wurtzite ZnO (P63mc), Cu on Zn's site next to Si on Zn's site, charge +2, C1 symmetry by DFT (r2SCAN) -> ⟨d(Si–O)⟩ over 4 O neighbors of the defect Si 1.661 Å, total magnetic moment (spin contribution) 1 μ_B